Simulation summary

formula, symmetry, theory, width of hyperbolic range [eV], mean interband ε2 from 800 to 2500 nm
Sc3HfIr12, P4/mmm, r²SCAN, 0.00, 53
YAg4Si2, Cmmm, r²SCAN, 0.00, 32
Ni3Ga, I4/mmm, r²SCAN, 0.00, 41
La2Au2In3, C2/m, r²SCAN, 0.00, 42
LaNi2Al, Pmma, r²SCAN, 0.00, 46
Y4GeS3, R-3m, r²SCAN, 0.22, 20
La2Ir3ZnAl4, P-4m2, r²SCAN, 0.00, 34
BaAg3Sn, Imma, r²SCAN, 0.00, 30